First-principles data

- Ga2Al2InSb5 (#44): MGGAC m_h* (harmonic average over directions) 0.224 m_e, median ħω of optical transitions 4.177 eV
- Al7Cu2Sc3 (#12), substitutional Sn on the Al site (6-fold site), 1 in 21: OFR2 (remark: doubtful: it includes the strain energy of another functional's geometry) ΔE_sub 0.71 eV
- SnPd (10-10) (#194), 3.5 Å film: DFT-HSE06 work function φ 4.45 eV
- α-MoFeO4, neutral interstitial Fe, 24-atom cell: DFT-r2SCAN (remark: doubtful) mean density of states in a window of roughly ±0.4 eV centred on E_F 0.297 states/eV per atom, near-E_F spin polarization -99.82 %, total spin moment per cell 18 μB, maximum site-projected spin moment 3.635 μB
- OsRb2F2Cl4 (#12), neutral F-site vacancy, 36-atom cell, from the pure elements: r2SCAN+D3(BJ) defect formation energy 4.83 eV
- Ge4Si (I41/amd), neutral Si vacancy, 50-atom cell, Si-rich: r2SCAN+rVV10 (remark: doubtful) defect formation energy 3.05 eV
- Al2Zr6P (#189), neutral interstitial Zr, 27-atom cell, from the pure elements: DFT-HSE06 (remark: doubtful: it includes the strain energy of another functional's geometry) defect formation energy 2.67 eV
- AuPd3Fe (#15): DFT-PBEsol min. optical phonon freq. at Γ (imag. as negative) 50.60 cm-1
- Cu9AgAl2Ni3 (#8): PET-OMat-S (machine-learned potential) Voigt–Reuss–Hill shear modulus 46.42 GPa, VRH Young's modulus 125.4 GPa, maximum phonon frequency at Γ (simulation cell) 391.3 cm-1, NiAgCu3–NiAlCu3 mixing energy (R3m endmembers as reference) -16.67 meV per atom, Poisson's ratio (Hill) 0.350, speed of sound (longitudinal, polycrystalline) 4.972 km s⁻¹
- Ni5Pd (10-10) (#189), 3.8 Å film: DFT-HSE06 magnetic moment per atom 0.88 μB per atom
- RuLa3Te (#12): PET-OMat-S (machine-learned potential) min. optical phonon freq. at Γ (imag. as negative) 37.64 cm-1
- Pt5Ti3 (1 1 0) (#123), 7.0 Å film: DFT-PBEsol work function φ 4.67 eV
- SnHfS2Se2 (#156), substitutional Cl on the Se site (site 2 of 4), 1 in 16: r2SCAN+D3(BJ)-ATM (remark: doubtful) calculated largest eigenvalue gap in the neighborhood of the Fermi level 0.567 eV
- BiLuYSbO8 (#5): DFT-HSE06 E_f -2.20 eV atom⁻¹
- Ru7Sc4Ge6 (#229), substitutional As on the Ge site, 1 in 12: DFT (LDA) mean density of states in a window of roughly ±0.4 eV centred on E_F 0.754 states/eV per atom
- OsRuSrO6 (11-20) (#149), 10.5 Å film: DFT-r2SCAN maximum site-projected spin moment 0.900 μB
- Co3Rh (#123): N12 (remark: without LO-TO splitting) highest Γ-point phonon frequency 235 cm-1
- NbMoN2 (P-31m): DFT-HSE06 volume per atom 10.2 Å3/atom
- Co5MoTi6 (0 0 1) (#71), 12.6 Å film: DFT-r2SCAN (remark: doubtful) E_surf 2.34 J/m^2
- Ni3TiCa2As4 (#21), substitutional Sb on the As site (site 2 of 3), 1 in 12: DFT-PBEsol ΔE_sub 0.83 eV
- I (#13): HISS calculated largest eigenvalue gap in the neighborhood of the Fermi level 1.594 eV, calculated HOMO-LUMO gap 1.594 eV [observed: I2 (orthorhombic): band gap = 1.3 eV (approximate value)]
- RhNaSe2 (#166): DFT-HSE06 electron effective mass 0.29 m_e
- AgAuMg2Ba (#107): PET-OMAD-S (machine-learned potential) Voigt–Reuss–Hill shear modulus 15.65 GPa, VRH Young's modulus 41.83 GPa, stiffness matrix element C11 56.62 GPa, stiffness matrix element C12 33.38 GPa, stiffness matrix element C13 34.31 GPa, stiffness matrix element C33 66.36 GPa
- Rh (Fm-3m), (001) surface, 5.7 Å film: DFT-PBEsol work function φ 5.04 eV [observed: Rh (Fm-3m): work function = 4.68 eV (thermionic emission)]